Calculated properties

MnTi₄Se₈ (C2/m); DFT-HSE06; theoretical gap of one spin: 0.45 eV